Simulation summary

| formula | space group | system | theory | remark | result |
|---|---|---|---|---|---|
| RbNaGe2As2 | P3m1 | - | r²SCAN+rVV10 | - | Ge–As nearest-neighbor distance 2.53 Å; Na–As nearest-neighbor distance 3.05 Å; Rb–As nearest-neighbor distance 3.41 Å |
| MgBi2 | C2/m | - | r²SCAN+rVV10 | - | mean Bader charge on magnesium atoms 1.46 e; mean Bader charge on bismuth atoms -0.73 e |
| Zr-Ta-Al compound ZrTaAl4 | F-43m | - | DFT (r2SCAN) | - | abs. cross section per particle volume (small sphere in water, 400–700 nm) 11 μm²/μm³; abs. cross section per particle volume (small sphere in water, 700–1350 nm) 5.7 μm²/μm³ |
| Sc-Ru-In compound ScRuIn2 | Cmcm | 99Ru Mössbauer spectroscopy | DFT (r2SCAN) | - | chemical isomer shift of Ru relative to ruthenium metal -0.47 mm/s; e²qQ for Ru -0.62 mm/s; EFG tensor eigenvalue Vzz for Ru -8.00 ×10²¹ V/m²; ηQ(Ru) 0.19 |
| Y6NiSe3S2 | C2/m | - | DFT (r2SCAN) | - | Im ε_inter at ħω = 0.5 eV 45; Im ε_inter at ħω = 0.75 eV 29; Im ε_inter at ħω = 1 eV 21; Im ε_inter at ħω = 1.25 eV 16; Im ε_inter at ħω = 1.5 eV 11; Im ε_inter at ħω = 2 eV 6.1 |
| strontium aluminum titanium oxide Sr3Al2TiO9 | P-3m1 | - | DFT (r2SCAN) | - | free-carrier plasma energy without interband screening 2.11 eV; smallest principal value of unscreened ħω_p 1.85 eV; position of the lowest plasmon resonance 1.46 eV; width Δ(ħω) of the transparency band above the plasmon 2.48 eV; solar absorptance of an opaque sample 69 %; visible light transmittance of a 10 nm film 93 % |
| Sr3TeSe2 | P-3m1 | - | r²SCAN+rVV10 | - | electron effective mass for density of states calculations 0.96 m₀; electron effective density of states (Nc) at 300 K 2.4e+19 per cm³; energy difference between the first and second conduction bands 1.47 eV; hole effective mass mh* 0.87 m₀; hole DOS mass mdh 1.4 m₀; effective valence band density of states (300 K) 4.2e+19 per cm³ |
| C28H26N4O8 | P-1 | - | hybrid DFT (HSE06) | - | theoretical bandgap 4.21 eV |
| lanthanum indium silicide La2In3Si2 | C2/m | - | DFT (r2SCAN) | metallic, and in good metals electrons carry most of the heat | K/G 1.54; P-wave velocity VP 4.26 km s⁻¹; transverse sound velocity 2.51 km s⁻¹; Debye-averaged speed of sound 2.78 km s⁻¹; Debye temperature θD 284 K; κL,min 0.61 W/(m K) |
| Eu2Cu(SO4)2(OH)4 | P21/c | - | DFT (r2SCAN) | - | K/G 2.21; P-wave velocity VP 4.85 km s⁻¹; transverse sound velocity 2.58 km s⁻¹; Debye-averaged speed of sound 2.88 km s⁻¹; Debye temperature θD 385 K; κL,min 1.1 W/(m K) |
| Pd8SnAs2 | P-1 | - | DFT (r2SCAN) | - | rigidity modulus 40.1 GPa; tensile modulus 111 GPa; lateral contraction ratio ν 0.38; D_calc 10.7 g cm⁻³; bulk modulus 156 GPa; universal elastic anisotropy index 0.51 |
| Sc-Zr-In compound Sc3Zr2In3 | Immm | - | DFT (r2SCAN) | - | largest spin magnetic moment in an atom-centered sphere 0.36 μB |
| Ti3O13P3 | P21/m | - | r²SCAN+U | - | largest spin magnetic moment in an atom-centered sphere 0.68 μB; avg. spin splitting (VBM − 1 eV to VBM) 0.001 eV; splitting between spin-up and spin-down bands averaged over the bottom 1 eV of empty states 0.002 eV; energy of the lowest competing magnetic order relative to the lowest altermagnetic order 0.0 meV per magnetic atom |
| erbium rhodium antimonide Er4Rh7Sb6 | Im-3m | - | DFT (r2SCAN) | - | bulk modulus B 136 GPa |
| calcium iridium oxide Ca2Ir2O7 | Fd-3m | - | DFT (r2SCAN) | - | magnitude of ms(Ir) with SOC 0.00 μB; net spin moment μS from a spin-orbit calculation 0.00 μB per formula unit |
| Fr2RbCmF6 | Fm-3m | - | DFT (r2SCAN) | - | occupation n_2p per F atom 5.7; band center ε_2p − E_VBM of occupied F states -3.37 eV |